DFT results

transition-state theory on r2SCAN+rVV10 predicts that the reaction [C4H7O]* + Ru(PhEt)(Et-chd) → [C4H7O]Ru(PhEt)* + Et-chd (Ru(PhEt)(Et-chd) = (1-ethyl-1,4-cyclohexadiene)(ethylbenzene)ruthenium) at a full inhibitor layer of butanal (bound by butanal → C4H7O* + ½ H2; 3.8 per nm²), less one molecule per cell, on clean ruthenium (0001) surface (supercell area 1.57 nm², p_gas = 10 Pa) (remark: not checked against measurements; from a constrained structure, not a true saddle; with estimated vibrations) has an activation energy for reaction out of the adsorbed state from the Arrhenius equation at 250 °C of 1.53 eV, a log10 of the prefactor of the reaction from the adsorbed state in s⁻¹ at 250 °C of 15.0, a log10 of the rate constant from the adsorbed state in s⁻¹ at 250 °C of 0.2 and a log10 of the reactive uptake coefficient at 250 °C of -10.5.
transition-state theory on rev-vdW-DF2//r2SCAN+rVV10 predicts that the reaction [C6H6N]* + MoCl5 → Cl* + [C6H6N]MoCl4 at a full inhibitor layer of aniline (bound by aniline → C6H6N* + H*; 4.5 per nm²) on bare TiSi2(001) in the C54 phase (supercell area 1.57 nm², p_gas = 10 Pa) (remark: not checked against measurements; from a constrained structure, not a true saddle; the adsorbed precursor is ionized, so this holds only at about one per cell; the slab has a lower form; with estimated vibrations) has an activation energy for reaction out of the adsorbed state from the Arrhenius equation at 400 °C of 2.11 eV and a log10 of the rate constant from the adsorbed state in s⁻¹ at 400 °C of -3.2.